{"formula": "adsorbed Si atom on Ir/Si-terminated IrSi(010) (MnP type)", "case": "unreconstructed surface", "xc": "r²SCAN + transition-state theory with r²SCAN vibrations", "remark": "this method missed its lab check on pure metals' adatoms; the perfect crystal would probably distort at 0 K; this ideal face wouldn't be stable in equilibrium; the crystal distorts easily, so it may depend on the cell; may not be converged with the cell's size", "log10 of the surface mass-transport diffusivity δD (cm³/s) at 100 °C across [100], stoichiometric crystal": -34.0, "log10 of the surface mass-transport diffusivity δD (cm³/s) at 300 °C across [100], stoichiometric crystal": -25.2, "log10 of the surface mass-transport diffusivity δD (cm³/s) at 400 °C across [100], stoichiometric crystal": -22.8}